Simulation summary

Q: What does DFT (r2SCAN) give for sinoite (disilicon dinitride oxide)?
A: The elastic constant (C11) is 325 GPa, the elastic constant (C12) is 79.8 GPa, the elastic constant (C13) is 52.2 GPa, the elastic constant (C22) is 247 GPa, the elastic constant (C23) is 31.5 GPa and the elastic constant (C33) is 338 GPa.

Q: What does r²SCAN + SOC give for mobile holes (h⁺) in ZrP2O6F2 [P-3m1]?
A: The Seebeck coefficient at 900 K (doping 1e+18 per cm³) is 753 μV/K, the Seebeck coefficient at 900 K (doping 1e+19 per cm³) is 555 μV/K, the Seebeck coefficient at 900 K (doping 1e+20 per cm³) is 356 μV/K and the Seebeck coefficient at 900 K (doping 1e+21 per cm³) is 160 μV/K.

Q: What does DFT (r2SCAN) give for β-gallium(III) selenide [Cc]?
A: The elastic constant (C46) is -8.3 GPa.

Task: estimate the r²SCAN + SOC result for electrons in the conduction band of Zn4Se3S [P-43m].
Answer: highest power factor over relaxation time (300 K) 1.5 ×10¹⁰ W/(m K² s), highest power factor over relaxation time (600 K) 4.1 ×10¹⁰ W/(m K² s) and highest power factor over relaxation time (900 K) 7.4 ×10¹⁰ W/(m K² s)

Q: What does DFT (r2SCAN) give for ScCaS2F [P4/nmm] (for T = 300 K)?
A: The cubic forces at classical thermal displacements percent of harmonic is 19, the four phonon percent of heat carrying phonons scattering is 10 and the tunnelling percent of conductivity is 4.

Task: estimate the DFT (r2SCAN) result for FeCaOSe [Cmc2_1].
Answer: rms displacement along one axis at 298 K (Ca) 0.098 Å, rms displacement along one axis at 298 K (Fe) 0.104 Å, rms displacement along one axis at 298 K (O) 0.096 Å and rms displacement along one axis at 298 K (Se) 0.097 Å

Q: What does DFT (r2SCAN) give for Li6GeBr8 [Fm-3m] (remark: without LO-TO splitting)?
A: The highest zone-center phonon is 348 cm-1.

Q: What does HSE06 + SOC give for mobile holes (h⁺) in HfMgN2 [I4_1/amd]?
A: The Seebeck coefficient at 900 K (doping 1e+18 per cm³) is 649 μV/K, the Seebeck coefficient at 900 K (doping 1e+19 per cm³) is 452 μV/K, the Seebeck coefficient at 900 K (doping 1e+20 per cm³) is 263 μV/K and the Seebeck coefficient at 900 K (doping 1e+21 per cm³) is 124 μV/K.